Formula, System, Theory, Remark, "Activation energy for permeation, from the gas phase to the top of the easiest path through the glass (median of 5 cells) [eV]", "Energy barrier for diffusion along the easiest path through the glass (highest point minus lowest-energy site, median of 5 supercells) [eV]"
SiO2 with an amorphous structure, one N2 molecule, r2SCAN on r2SCAN+rVV10 geometries, not checked against measurements; a learned potential made the glass, 1.07, 1.12